gas-phase ion-pair formation e⁻ + Y(NH2)(OiPr)2 → Y(NH2)(OiPr)⁺ + OiPr⁻ + e⁻; ωB97M-V//ωB97X-D3(BJ) (remark: not checked against measurements); thermochemical threshold Eth(0 K) 8.55 eV
monoclinic HfO2 (space group P21/c), interstitial Rh, charge 0, spin 1/2, about C1 symmetry, nucleus: Hf with 7 O at 2.04 to 2.24 Å, 4.05 Å from the atom with the most spin; HSE06 (remark: hardly checked against measurements for such a metal; this charge is never the stable one; the isotropic part lacks core polarization); A_iso(¹⁷⁷Hf) 6.10 MHz; ¹⁷⁷Hf dipolar HFC A_dip (A∥ = A_iso + 2A_dip) 0.80 MHz
(101) face of α-cristobalite (SiO2) bearing 4.9 single silanols (≡Si–OH) per square nanometre, reaction O-TiBr3* + H2O → O-TiBr2(OH)* + HBr (co-reactant's ligand exchange; following O-H* + TiBr4 → O-TiBr3* + HBr; the grafted Ti is bonded to one O of the surface), 1.63 nm² cell; r2SCAN+rVV10; E_HOMO (slab, vs. vacuum, before reaction) -7.87 eV; lowest unoccupied energy level of the starting slab with respect to vacuum -4.33 eV; out-of-plane dipole moment change per cell from the starting surface to the transition state (outward positive) -0.44 e Å
a free-standing (0001) film of 6 cation layers cut from wurtzite (P63mc) ZnO, bare; LDA on r2SCAN+rVV10 geometries (remark: not checked against measurements; the relaxation didn't fully converge; unsure, as the film's gap is nearly or fully closed in r2SCAN+rVV10; it may have no barrier to the lower form; only metastable); vacuum level offset ΔE_vac (positive polar face minus negative polar face) -3.82 eV
boron arsenide (space group F-43m, #216), Cd_B at the As core of the 90° Shockley partial dislocation, Burgers vector 1/6⟨112⟩, line along ⟨110⟩, glide plane (111), core structure: glide set, with the double-period reconstruction, one defect per 13.5 Å of line; dielectric-dependent r2SCAN hybrid on r2SCAN geometries (remark: the same calculation in r2SCAN missed its lab check in Si; includes the potential of a charged line, which depends on the cell); binding energy to the dislocation in charge state -1 (positive = attractive) 2.51 eV
dissociation of adsorbed CH3OH into adsorbed CH3O and H on PF3-precovered Ru(0001) (2.9 PF3 per nm²), 1.02 nm² cell; r2SCAN+rVV10//rev-vdW-DF2 (remark: not checked against measurements); reaction energy with each species adsorbed separately -0.56 eV
rearranged NH2- and NH-terminated amorphous Si3N4 surface in which 1.7 NH2 groups per nm² have been replaced by bromine, reaction NH2(surface) + HBr(g) → Br(surface) + NH3(g), 1.16 nm² cell; RPBE//r2SCAN+rVV10 (remark: not checked against measurements; its edge-sharing tetrahedra may be unusually reactive; one patch of a glass that a learned potential made; the starting surface has a lower form); average ΔE of reaction over the coverage range from 0.9 per nm² to the present coverage -0.30 eV
gallium nitride, P_N–Cd_Ga pair, charge 0, spin 1/2, about Cs symmetry, nucleus: Ga with 4 N at 1.92 to 1.96 Å, 5.04 Å from the atom with the most spin, mean of 2 alike; DD-PBE0 on HSE06 geometries; ⁶⁹Ga quadrupole coupling constant 8.88 MHz; Voronoi spin population of the atom 0.004 electrons
Si4O5N2/Si(001) stack, added O atom (bonded to 1 H at 0.96 Å and 1 Si at 1.63 Å with an angle of 115°; 4.0 Å into the amorphous Si4O5N2 from the interface) at a Si dangling bond (backed by two N and one O) with added OH (charge 0; 4.2 Å into the amorphous Si4O5N2 from the interface) in a stack; PBEsol ΔSCF on HSE06 geometries (remark: atoms' shifts narrowly missed their lab check; one small model of the interface); EB − ⟨EB⟩ for O 1s (average taken inside the amorphous Si4O5N2 without the defect) -0.10 eV; O 1s ΔBE (initial-state part, ref. mean BE inside a-Si4O5N2 without the defect) -0.21 eV; final-state term in ΔEB(O 1s), taking the interior mean of the defect-free amorphous Si4O5N2 as zero 0.11 eV
amorphous indium gallium oxide with an atomic In:Ga ratio of 1:5, O atom (bonded to 1 In and 2 Ga at 1.82 to 2.13 Å) (the 3rd highest in coupling of 3 such), defect-free, quenched sample 8; r2SCAN with semicore states (remark: such values missed their lab check; a learned potential made the glass); ¹⁷O QCC (C_Q) -5.13 MHz
tungsten carbide (space group P-6m2, #187), Cl interstitial migration, at rest Cl takes a site of C and pushes that atom out, in the fastest direction, nearly isotropic, under 1 bar each of HCl and H2, as if the solution stayed dilute and no compound formed; RPBE + harmonic transition-state theory on rescaled r2SCAN geometries and vibrations (remark: not checked against measurements; the small cell strains the interstitial, raising its energy; the small cell strains the saddle, raising its energy; a lower path may have been missed); log₁₀ of the permeability Φ (atoms m⁻¹ s⁻¹) at 100 °C -174.8; log₁₀ of the permeability Φ (atoms m⁻¹ s⁻¹) at 400 °C -89.2; log₁₀ of the permeability Φ (atoms m⁻¹ s⁻¹) at 800 °C -49.4
monoclinic zirconium dioxide (space group P21/c, #14), Sc_Zr–C_O pair, charge 0, spin 1/2, on the O site with 3 Zr at a mean 2.09 Å, about C1 symmetry, nucleus: C with 1 O at 1.41 Å, 3 Zr at 2.22 to 2.81 Å and 1 Sc at 2.30 Å, part of the defect and with the most spin; HSE06 (remark: this charge is never the stable one); ¹³C hyperfine tensor eigenvalue with the smallest absolute value 10.6 MHz; ¹³C hyperfine tensor eigenvalue with the second-largest absolute value 19.3 MHz; largest-magnitude principal component of the carbon-13 HFC tensor 191 MHz; part of the ¹³C hyperfine constant a_iso due to core-electron spin polarization -67.8 MHz
interstitial Sn atom in hydrogenated amorphous silicon containing 10 at.% hydrogen, Fermi level at mid-gap; r2SCAN+rVV10 on r2SCAN geometries (remark: not checked against measurements; a learned potential made the glass; no lower charge was tried); lowest-energy charge state 0.00 e
(2×1)-reconstructed Si(100) surface with each dimer atom capped by a single H, band of the bend of SiH bonded to three Si (8 modes per cell) at the reacting site before the step Si-H* + Mo(NtBu)2(NMe2)2 → Si-Mo(NtBu)2(NMe2)* + HNMe2, 1.2 nm² cell; PBEsol; harmonic freq. (intensity-weighted avg.) 584 cm-1
N on O's site in amorphous Ga-Zn oxide (Ga:Zn = 1:2), at an O site originally bonded to Ga at 1.85 Å, Zn at 2.01 Å, Zn at 2.01 Å, Zn at 2.10 Å, Fermi level at the conduction band minimum, against ½N2 and ½O2; r2SCAN (remark: a learned potential made the glass; not checked against measurements, and a related check on crystals missed; one site in one model; may include the glass's own relaxation); formation energy at charge +1 6.07 eV; formation energy at charge -1 3.45 eV
bare TiO2(110) in the rutile structure, band of the symmetric Mo-O stretch of O bonded to Mo and two Ti (mixed with the Mo-O stretch of O bonded to Mo and Ti; one mode per cell) at the reacting site after the step MoO2Cl2 → MoO2Cl* + Cl*, 1.1 nm² cell; PBEsol (remark: not checked against measurements; the product may have lower forms; less sure, as it couples to atoms that were held); infrared band strength per cell for out-of-plane polarisation 30 km/mol
the reaction AlH* → Al* + H* on Pt(111); optB88-vdW//rev-vdW-DF2 (remark: this method puts whole depositions too far uphill); reaction energy with each species adsorbed separately 0.08 eV
germanium, V_Ge–In_Ge pair, at the measured lattice, charge -2, spin 1/2, about C2h symmetry, nucleus: Ge with 4 Ge at 2.45 to 2.49 Å, 4.61 Å from the atom with the most spin, mean of 2 alike; DD-PBE0 on HSE06 geometries (remark: probably depends on the cell's size; sensitive to the k-mesh; the isotropic part lacks core polarization); isotropic ⁷³Ge hyperfine constant 1.22 MHz; uniaxial part (A∥ − A_iso)/2 of the Ge-73 hyperfine tensor 0.12 MHz
5-atom indium nucleus on the clean GaAs(110) surface, unreacted with the surface; rev-vdW-DF2 (remark: the same calculation in r2SCAN+rVV10 missed its lab check; a larger cell may hold a lower, longer shape; the flat form isn't level); energy change on going from the flat-lying to the heaped or upright form -0.12 eV
amorphous indium zinc oxide with an atomic In:Zn ratio of 2:1, O atom (bonded to 3 In and 1 Zn; 2.84 Å from the defect) at interstitial H (charge +1; as a hydroxyl; nearest metals In at 2.6 Å, In at 2.7 Å, In at 2.8 Å, In at 2.9 Å and In at 3.0 Å); r2SCAN (remark: not checked against measurements; a learned potential made the glass; without the cell's charged background, about 0.2 eV higher per unit of positive charge; with the core hole its sign may differ); initial-state O 1s binding energy relative to the average for oxygen in the defect-free film 0.08 eV; ΔEB(O 1s, initial state) with respect to the same site in the defect-free cell 0.04 eV
gas-phase reaction Ti(CH3)Cl3 + CH3OH → Ti(CH3O)(CH3)Cl2 + HCl; ωB97X-D3(BJ); reaction entropy ΔSr (298 K, 1 bar) -1.2 J/(mol K); zero-point energy correction to the reaction enthalpy -10.7 kJ/mol
rutile tin dioxide (space group P42/mnm, #136), Hg_Sn, net spin 2 μB at charge 0 and 1 μB at charge -1; HISS (remark: such values missed their lab check); vertical transition energy for radiative electron capture, initial charge state 0 1.16 eV; E_abs for electron photoemission to the conduction band from q = -1 (vertical) 2.89 eV; vertical optical emission energy, defect to valence band, charge -1 before capture 1.16 eV; vertical photoionisation energy for hole release from charge state 0 2.89 eV
Janus monolayer SiGeTe2 of SnS type with Si–Te in the top sublayer and Ge–Te in the bottom sublayer, relaxed from a polar start; r2SCAN+rVV10 (remark: not checked against measurements; another form is lower than the polar one); shortest Ge–Te interatomic distance for Ge with 5 neighbours 2.70 angstrom; longest Ge–Te bond distance at the 5-coordinate Ge site 3.26 angstrom; shortest Si–Te interatomic distance for Si with 5 neighbours 2.64 angstrom; longest Si–Te bond distance at the 5-coordinate Si site 3.32 angstrom
the reaction AlH(CH3)2* → AlH(CH3)* + CH3* on Al-terminated γ-TiAl(110) precovered with 4.4 N(CH3)2 per nm², 1.37 nm² cell; RPBE//rev-vdW-DF2 (remark: this method puts whole depositions too far uphill; the layer rearranges into a higher form than its reference, and a lower one may exist; an adsorbed state may be short-lived); reaction energy with each species adsorbed separately -1.00 eV